TlSmS2 (space group R-3m) / r2SCAN (remark: 4f moments left out) / net magnetic moment μ 0.00 μ_B/atom
orthorhombic CuPS (space group Pnma) / r2SCANh / E$_{form}$ -0.32 eV/atom
rhombohedral Ba$_{2}$Pb(AsO$_{4}$)$_{2}$ (space group R$\bar{3}$m) / r2SCAN / modulus of rigidity 36 GPa / E-modulus 95 GPa
triclinic Ba$_{12}$Sm$_{4}$Co$_{5}$Al$_{3}$O$_{30}$ (space group P1) / r2SCAN / E$_{form}$ -2.79 eV/atom